DFT results

Task: estimate the HSE06 result for O_i in a-Ga-Zn-O (Ga:Zn = 2:1) (site stable as a peroxide ion at charge 0, where one O sits 1.96 Å from Ga and 2.02 Å from Zn and the other 1.98 Å from Zn and 1.98 Å from Ga) (remark: a learned potential made the glass; not checked against measurements, and a related check on crystals missed; a single hole may be bound too weakly; one site in one model; includes a lasting rearrangement of the glass).
Answer: effective correlation energy U -1.00 eV

Q: What does HSE06 (relaxed in HSE06) give for O interstitial in amorphous InGaZnO4 (cooling rate 3 K/ps) (at a site where it rests at charge 0 as a peroxide ion, with O bonded to In at 2.19 Å, In at 2.22 Å, Zn at 2.26 Å, and O bonded to Ga at 2.10 Å, Zn at 2.11 Å) (remark: a learned potential made the glass; not checked against measurements, and a related check on crystals missed; one site in one model)?
A: The effective correlation energy U is -0.35 eV.

Q: What does HISS give for the O_N point defect near the interface of SiO2 on Si3N4 (3-coordinated site (all Si) in amorphous Si3N4, 0.5 Å away from interface 2) (remark: one site in one model; the same calculation in HSE06 missed its lab check)?
A: The effective correlation energy U (charge 0) is 0.62 eV.

Q: What does TASK give for an As vacancy near the interface of HfO2 on Ga-terminated GaAs(001) (1.8 Å into the GaAs from interface 1, the upper cation-terminated (001) face of GaAs against HfO2, at a site bonded to 4 Ga) (remark: one site in one model; the defect moves or rebonds away from this site; includes a wider rearrangement of the stack; not converged with the cell's size; the same calculation in HSE06 missed its lab check)?
A: The effective correlation energy U (charge -2) is -1.90 eV and the effective correlation energy U (charge -3) is 2.73 eV.

Task: estimate the TASK result for interstitial O near the interface of amorphous HfO2 on amorphous InGaZnO4 (1.6 Å into the amorphous InGaZnO4 from interface 1, bonded to 1 In + 1 O + 1 Zn at charge 0, bonded to 1 Hf + 1 In + 1 Zn at charge -2) (remark: one site in one model; includes a wider rearrangement of the stack; not converged with the cell's size; the same calculation in HSE06 missed its lab check).
Answer: effective correlation energy U (charge -1) -0.78 eV

Q: What does HISS give for an O vacancy near the interface of SiO2 on the polar faces of Al0.25Ga0.75N (1.0 Å into the amorphous SiO2 from interface 1, the metal face, (0001), of Al0.25Ga0.75N against SiO2, at a site bonded to 1 Al + 1 Si) (remark: one site in one model; includes a wider rearrangement of the stack; the same calculation in HSE06 missed its lab check)?
A: The effective correlation energy U (charge +1) is -0.77 eV.

Q: What does HISS give for a Si vacancy near the interface of coherently strained Si0.5Ge0.5 on a Si(001) substrate (4.8 Å into the Si from interface 1, at a site bonded to 4 Si) (remark: one site in one model; a nearby site is lower; a lower state of another sort isn't counted; the same calculation in HSE06 missed its lab check)?
A: The effective correlation energy U (charge +1) is 0.28 eV.

Q: What does HSE06 give for a Si vacancy near the interface of a Hf0.5Zr0.5O2/SiO2 stack on Si(001) (on the Si side, 1.7 Å from interface 1 (SiO2 on the top (001) face of Si), site with 4 Si nearest neighbors) (remark: one site in one model; a nearby site is lower; a lower state of another sort isn't counted; includes a wider rearrangement of the stack; not converged with the cell's size; this method missed its lab check)?
A: The effective correlation energy U (charge -1) is -0.19 eV.

Q: What does TASK give for indium vacancy near the interface of (110)-oriented In0.5Ga0.5As with Al2O3 (depth 2.6 Å in In0.5Ga0.5As from interface 2, the lower (110) In0.5Ga0.5As face in contact with Al2O3, bonded to 4 As) (remark: one site in one model; the defect moves or rebonds away from this site; includes a wider rearrangement of the stack; the same calculation in HSE06 missed its lab check)?
A: The effective correlation energy U (charge +1) is 1.30 eV.

Q: What does HISS give for an N vacancy near the interface of pseudomorphic Al0.5Ga0.5N on GaN(0001) (3.6 Å into the GaN from interface 2, the N face, (000-1), of GaN against Al0.5Ga0.5N, at a site bonded to 4 Ga) (remark: one site in one model; the same calculation in HSE06 missed its lab check)?
A: The effective correlation energy U (charge +2) is -0.09 eV, the effective correlation energy U (charge +1) is 2.75 eV and the effective correlation energy U (charge 0) is 0.05 eV.

Q: What does TASK give for an O vacancy in the interfacial region of orthorhombic HfO2(100) on amorphous SiO2 (depth 4.5 Å in o-HfO2 (from interface 1), 3-fold Hf-coordinated site) (remark: one site in one model; the same calculation in HSE06 missed its lab check)?
A: The effective correlation energy U (charge 0) is 1.22 eV and the effective correlation energy U (charge -1) is -0.27 eV.

Task: estimate the HSE06 result for Ga_As near the interface of pseudomorphic In0.5Ga0.5As on InP(001) (z = 3.8 Å into In0.5Ga0.5As, with z = 0 at interface 1, site surrounded by 2 Ga and 2 In nearest neighbours) (remark: one site in one model; this method missed its lab check).
Answer: effective correlation energy U (charge +1) 0.23 eV, effective correlation energy U (charge 0) 0.48 eV and effective correlation energy U (charge -1) 0.31 eV

Q: What does HISS give for O_i near the Al2O3/Al0.25Ga0.75N(0001) interface (5.4 Å into the Al0.25Ga0.75N from interface 2, the N face, (000-1), of Al0.25Ga0.75N against Al2O3, bonded to 2 Al + 2 Ga at charge +2, bonded to 2 Al + 1 N at charge 0) (remark: one site in one model; includes a wider rearrangement of the stack; the defect moves or rebonds away from this site; the same calculation in HSE06 missed its lab check)?
A: The effective correlation energy U (charge +1) is -0.17 eV.

Q: What does HISS give for C on Si's site near the interface of SiO2 on the polar faces of 4H-SiC (model 3) (5.1 Å into the amorphous SiO2 from interface 1, the Si face, (0001), of 4H-SiC against SiO2, at a site bonded to 4 O) (remark: one site in one model; includes a wider rearrangement of the stack; its depth differs with its charge; the same calculation in HSE06 missed its lab check)?
A: The effective correlation energy U (charge -1) is 0.90 eV.

Q: What does HISS give for O_i in a-In-Ga-Zn-O (In:Ga:Zn = 3:2:1) (at a site where it rests at charge 0 as a peroxide ion, with O bonded to Ga at 1.89 Å, Ga at 2.06 Å, and O bonded to Ga at 2.08 Å, In at 2.15 Å, In at 2.34 Å) (remark: a learned potential made the glass; not checked against measurements, and a related check on crystals missed; a single hole may be bound too weakly; one site in one model)?
A: The effective correlation energy U is -1.06 eV.

Task: estimate the TASK result for a Ge monovacancy in the vicinity of the Si0.75Ge0.25(110)/SiO2 interface with Si0.75Ge0.25 epitaxially strained to Si (z = 6.8 Å into Si0.75Ge0.25, with z = 0 at interface 1, site surrounded by 1 Ge and 3 Si nearest neighbours) (remark: one site in one model; a nearby site is lower; a lower state of another sort isn't counted; not converged with the cell's size; the same calculation in HSE06 missed its lab check).
Answer: effective correlation energy U (charge 0) 0.79 eV

Task: estimate the r2SCAN result for O_i near the a-Al2O3/a-SiO2 interface (2.0 Å inside a-Al2O3 from interface 1, Al coordination number 3 (q = +2) and 4 (q = -2)) (remark: one site in one model; includes a wider rearrangement of the stack; the defect moves or rebonds away from this site; not converged with the cell's size; an unsure charge correction; the same calculation in HSE06 missed its lab check).
Answer: effective correlation energy U (charge -1) -0.52 eV

Task: estimate the TASK result for H_i near the SiO2/GaN(1-100) interface (depth of 0.1 Å in amorphous SiO2 from interface 1, 1 O neighbor(s) in charge state +1, 1 Si neighbor(s) in charge state -1) (remark: one site in one model; the H stays a proton, with its electrons on the stack's own atoms; its depth differs with its charge; the same calculation in HSE06 missed its lab check).
Answer: effective correlation energy U (charge 0) -1.06 eV

Q: What does r2SCAN give for an As vacancy near the interface of Al2O3 on In-terminated InAs(001) (8.2 Å into the InAs from interface 2, the lower cation-terminated (001) face of InAs against Al2O3, at a site bonded to 4 In) (remark: one site in one model; a charge may be bound only by the small cell; the same calculation in HSE06 missed its lab check)?
A: The effective correlation energy U (charge -1) is 0.70 eV.

Q: What does r2SCAN give for O_i in a-In-Ga-O (In:Ga = 1:1) (at a site where it rests at charge 0 as a peroxide ion, with O bonded to Ga at 1.89 Å, In at 2.21 Å, and O bonded to In at 2.15 Å, Ga at 2.27 Å, In at 2.37 Å) (remark: a learned potential made the glass; not checked against measurements, and a related check on crystals missed; a single hole may be bound too weakly; one site in one model)?
A: The effective correlation energy U is 0.31 eV.

Q: What does HSE06 give for interstitial O in the SiO2/Si(001) interface region (0.4 Å into Si, measured from interface 1, 2 Si bonds (q = +2), 2 Si bonds (q = -2)) (remark: one site in one model; includes a wider rearrangement of the stack; the defect moves or rebonds away from this site; its depth differs with its charge; this method missed its lab check)?
A: The effective correlation energy U (charge +1) is -2.49 eV.

Task: estimate the HISS result for a Si vacancy near the interface in a HfO2/SiO2/Si0.75Ge0.25(001) stack, Si0.75Ge0.25 strained to Si (4.5 Å into the Si0.75Ge0.25 from interface 4, the lower (001) face of Si0.75Ge0.25 against SiO2, site bonded to 1 Ge + 3 Si) (remark: one site in one model; includes a wider rearrangement of the stack; not converged with the cell's size; the same calculation in HSE06 missed its lab check).
Answer: effective correlation energy U (charge +1) 0.49 eV, effective correlation energy U (charge 0) 0.33 eV and effective correlation energy U (charge -1) 0.54 eV

Task: estimate the HISS result for O_i in a-In-Ga-Zn-O (In:Ga:Zn = 4:1:1) (site hosting a peroxo group at defect charge 0, one O bound to two In (2.15, 2.37 Å) and the other to three In (2.15, 2.28, 2.38 Å)) (remark: a learned potential made the glass; not checked against measurements, and a related check on crystals missed; a single hole may be bound too weakly; one site in one model; includes a lasting rearrangement of the glass).
Answer: effective correlation energy U -0.62 eV

Task: estimate the HSE06 result for V_O defect in the interface region of GeO2 on Ge(111) (2-coordinated site (all Ge) in amorphous GeO2, 4.7 Å away from interface 1) (remark: one site in one model; this method missed its lab check).
Answer: effective correlation energy U (charge +1) -1.48 eV

Q: What does HSE06 give for a Si monovacancy near the interface between Si2N2O and Si(001) (3.5 Å into the Si from interface 2, at a site bonded to 4 Si) (remark: one site in one model; a nearby site is lower; a lower state of another sort isn't counted; includes a wider rearrangement of the stack; its rebonding leaves an atom further out short of a bond; not converged with the cell's size; this method missed its lab check)?
A: The effective correlation energy U (charge +1) is 0.79 eV.

Q: What does TASK give for an Al vacancy near the interface of Si3N4 on the polar faces of Al0.25Ga0.75N (1.4-Å depth in Al0.25Ga0.75N relative to interface 2, (000-1) (N-polar) Al0.25Ga0.75N face adjoining Si3N4, bonded to 4 N atoms) (remark: one site in one model; includes a wider rearrangement of the stack; not converged with the cell's size; a broken-symmetry spin state; the same calculation in HSE06 missed its lab check)?
A: The effective correlation energy U (charge -1) is -0.59 eV.

Q: What does HSE06 give for an O vacancy in the interfacial region of orthorhombic HfO2(100) on amorphous Al2O3 (in orthorhombic HfO2, 0.8 Å from interface 1, at a mixed 1Al/2Hf coordinated site) (remark: one site in one model; this method missed its lab check)?
A: The effective correlation energy U (charge +1) is 0.13 eV, the effective correlation energy U (charge 0) is 0.86 eV and the effective correlation energy U (charge -1) is 0.07 eV.

Q: What does HSE06 give for a Ge monovacancy near the interface between HfO2 and Ge(001) (on the Ge side, 1.8 Å from interface 1 (HfO2 on the top (001) face of Ge), site with 4 Ge nearest neighbors) (remark: one site in one model; the defect moves or rebonds away from this site; includes a wider rearrangement of the stack; this method missed its lab check)?
A: The effective correlation energy U (charge +3) is 0.07 eV.

Q: What does HISS give for O_i in a-In-Ga-Zn-O (In:Ga:Zn = 2:1:2) (at a site where it rests at charge 0 as a peroxide ion, with O bonded to Ga at 1.93 Å, In at 2.32 Å, In at 2.50 Å, and O bonded to Ga at 1.99 Å, Zn at 2.05 Å) (remark: a learned potential made the glass; not checked against measurements, and a related check on crystals missed; a single hole may be bound too weakly; one site in one model; includes a lasting rearrangement of the glass)?
A: The effective correlation energy U is -1.24 eV.

Q: What does HISS give for interstitial hydrogen close to the interface between pseudomorphic In0.5Ga0.5P and GaAs(001) (4.2 Å deep in GaAs (interface 1), coordination 1 As + 1 Ga in charge state +1, 1 Ga in charge state -1) (remark: one site in one model; its depth differs with its charge; the same calculation in HSE06 missed its lab check)?
A: The effective correlation energy U (charge 0) is -0.75 eV.

Task: estimate the TASK result for an interstitial H atom close to the interface of amorphous HfO2 with single-layer MoS2 (0.4 Å inside 1L MoS2 from interface #2, 1 O neighbours at charge +1, 1 Hf neighbours at charge -1) (remark: one site in one model; the same calculation in HSE06 missed its lab check).
Answer: effective correlation energy U (charge 0) -2.41 eV

Task: estimate the HSE06 result for a vacancy on the P site near the interface of HfO2 and In-terminated InP (001) (4.9 Å into the InP from interface 2, the lower cation-terminated (001) face of InP against HfO2, at a site bonded to 4 In) (remark: one site in one model; this method missed its lab check).
Answer: effective correlation energy U (charge 0) -0.33 eV and effective correlation energy U (charge -1) 0.94 eV